Calculated properties

At the PBEsol level, wurtzite-type ZnO with sodium substituted on 8.33% and aluminum on 8.33% of the cation sites (cell and ions relaxed to zero stress, single Zn40Na4Al4O48 SQS cell) (remark: not checked against measurements) shows a static permittivity perpendicular to c (at fixed strain) of 9.75 and a static permittivity along c (at fixed strain) of 10.61.
According to r2SCAN+rVV10, wurtzite-type AlN with calcium substituted on 16.7% and hafnium on 16.7% of the cation sites ((0001) layer biaxially strained by 0%, one Al32Ca8Hf8N48 quasirandom cell, no configurational averaging) (remark: not checked against measurements) has a static permittivity perpendicular to c (at fixed strain) of 9.66 and a static permittivity along c (at fixed strain) of 12.53.
According to PBEsol, w-GaN with 41.7% Sc on the cation sublattice, ordered as complete columns parallel to c (no external stress, supercell composition Ga28Sc20N48) (remark: not checked against measurements) has a static permittivity perpendicular to c (at fixed strain) of 11.53 and a static permittivity along c (at fixed strain) of 14.23.
According to r2SCAN, wurtzite-type GaN with beryllium substituted on 16.7% and silicon on 16.7% of the cation sites (cell and ions relaxed to zero stress, single Ga32Be8Si8N48 SQS cell) (remark: not checked against measurements) has a static permittivity perpendicular to c (at fixed strain) of 10.04 and a static permittivity along c (at fixed strain) of 10.93.